We ran r²SCAN on Sr3Al2Ge4 (C2/m) and found that its net magnetic moment μ is 0.00 Bohr magnetons per atom.
We ran r²SCAN on Ga2O3 (gallium oxide) (Cc, No. 9) and found that its net magnetic moment μ is 0.00 Bohr magnetons per atom.
We ran HSE06+D3 on YScCCl2 (P3m1, No. 156) and found that its theoretical band gap is 1.62 eV.
We ran r²SCAN on Ta2Ni3Pt3 (P21/m, No. 11) and found that its crystal density is 16.72 g cm⁻³, its E_coh is 6.43 eV atom⁻¹ and its density of states at the Fermi level is 0.43 per eV per atom.
We ran HSE06 on Rb2LiBiF6 (P4/mmm, No. 123) and found that its enthalpy of formation is -2.66 eV atom⁻¹.
We ran r²SCAN on Cs2PoSeS (Cc) and found that its enthalpy of formation is -0.99 eV atom⁻¹.
When Zr2H2O3 (R-3m, No. 166) is calculated with vdW-DF3-opt2, the enthalpy of formation is -2.37 eV atom⁻¹.
When Ir2FeAl (P4/mmm, No. 123) is calculated with r²SCAN, the enthalpy of formation is -0.63 eV atom⁻¹.
When CsRbRe2O8 (I-4, No. 82) is calculated with r²SCAN, the electronic part of the relative permittivity at the r²SCAN level is 2.56.
When In2HfS5 (P-3m1) is calculated with r²SCAN+rVV10, the effective mass of electrons is 0.42 m0.
We ran PBEsol on SrWO3 (Pm-3m) and found that its net magnetic moment μ is 0.00 Bohr magnetons per atom.
When K2InSb2 (Pnma) is calculated with r²SCAN+rVV10, the enthalpy of formation is -0.51 eV atom⁻¹.
We ran r²SCAN+rVV10 on Ba3Pt2Bi2I (R-3m, No. 166) and found that its transport spin polarization (negative if minority spins dominate) is 0.0 %, its r.m.s. velocity on the Fermi surface is 6.66 10⁵ m/s, its min. plasma freq. over all directions is 0.10 eV, its resistivity × mean free path (ρλ) is 53.9 10⁻¹⁶ Ω m², its resistivity–mean free path product along the most favorable axis is 35.9 10⁻¹⁶ Ω m² and its largest plasma energy ħω_p along any direction is 3.05 eV.
When NaAg2Sb (Cmcm, No. 63) is calculated with r²SCAN, from the Fermi surface, the mean plasma frequency is 3.76 eV.
We ran r²SCAN+rVV10 on NaCN (sodium cyanide) (Imm2, No. 44) and found that its separation ΔE between the top valence band and the next lower band at the hole band edge is 1.58 eV, its smallest splitting between the lowest and next conduction bands near the conduction band minimum is 0.68 eV and its minimum same-k energy spacing between the topmost valence band and the next near the valence band maximum is 1.05 eV.
When Sc3AlO (P63/mmc) is calculated with r²SCAN+rVV10, the maximum on-site magnetic moment is 0.12 μ_B, the saturation magnetic polarisation Js is 0.06 T and the absolute spin polarisation at the Fermi level is 8 %.
We ran HSE06 on SrH2 (strontium hydride) (Fm-3m, No. 225) and found that its net magnetic moment μ is 0.00 Bohr magnetons per atom.
We ran PBEsol, Reuss's bound at 300 K on Pd2SbTe (P-6m2, No. 187) and found that its PBEsol Reuss bulk modulus KR at 300 K is 112.1 GPa.
We ran r²SCAN on AlB (P63/mmc, No. 194) and found that its solar-weighted absorptance of a planar surface is 19 %, its plasmonic FOM (−Re ε/Im ε) at 633 nm is 1.16, its reflectivity at 633 nm is 80 % and its daylight transmittance at a film thickness of 10 nm is 18 %.
When TlNdS2 (Fd-3m, No. 227) is calculated with r²SCAN+rVV10, the volume per atom is 27.4 Å³/atom.
We ran PBEsol on Sc2Zr3Sb3 (P63/mcm, No. 193) and found that its net magnetic moment μ is 0.00 Bohr magnetons per atom.
We ran r²SCAN on Rb3KPd2O4 (C2, No. 5) and found that its volume per atom is 17.5 Å³/atom.
When PbZr2GeO8 (I-42m, No. 121) is calculated with r²SCAN, the total (electronic + ionic) dielectric constant is 23.2.
When LuGeF7 (P212121, No. 19) is calculated with r²SCAN, the net magnetic moment μ is 0.00 Bohr magnetons per atom.